First-principles data

HSE06 gives cubic double perovskite AlO6SbSr2 a calculated energy gap of 3.51 eV.
MACE-MPA-0 (machine-learned potential) predicts that Ge6SSe2Te3 (C2, monoclinic) (-0.5% biaxial strain in the (001) plane) has an atomic volume of 25.4 A^3/atom.
LDA predicts that BiS3Sb3Te3 (R3m, rhombohedral) (-2% uniaxial strain along [100]) has a calculated E_g (direct) of 0.305 eV.
PBE gives HfTiSi4 (Amm2) an atomic volume of 15.4 A^3/atom.
PW91 predicts that CSi3Sn4 (Pmm2, orthorhombic) has a density of electronic states g(E) within roughly 0.2 eV on either side of the Fermi level of 0.163 states/eV per atom.
PBEsol predicts that Co4GeNi4Si3 (Pm, monoclinic) (+2% uniaxial strain along [010]) has a density of electronic states g(E) within roughly 0.4 eV on either side of the Fermi level of 0.793 states/eV per atom.
PET-MAD-S 1.6 (machine-learned potential) gives Si4TaTi3 (Pmmm, orthorhombic) (-2% uniaxial strain along [001]) an atomic volume of 14.7 A^3/atom.
MACE-MPA-0 (machine-learned potential) gives In2Ga3Sb5 (R3m) an atomic volume of 32.3 A^3/atom.
CHGNet 0.3.0+D3(BJ) (machine-learned potential) gives Ga4SSe2Te (R3m, rhombohedral) (-1.2% biaxial strain in the (0001) plane) an atomic volume of 23.6 A^3/atom.
PBE+D3(BJ) predicts that In2SSe (R3m, rhombohedral) has a second-order elastic constant C33 of 35.14 GPa and a second-order elastic constant C44 of 10.39 GPa.
PBE gives CsCl-type CuZr a density ρ of 7.346 g/cm³, a ⟨d_NN⟩ of 2.832 Å, a unit cell dimension a of 3.271 Å and an average nearest-neighbor distance at the 8-coordinate Zr site of 2.832 Å. As measured, it has a = 3.262 Å (CsCl type). As measured, CuZr (amorphous, metallic glass) has a density of 7.33 g/cm³.
PET-OMAD-S (machine-learned potential) gives Li2ClF (P4/mmm) (remark: without LO-TO splitting) a maximum zone-center phonon frequency (no LO-TO splitting) of 502 cm^-1.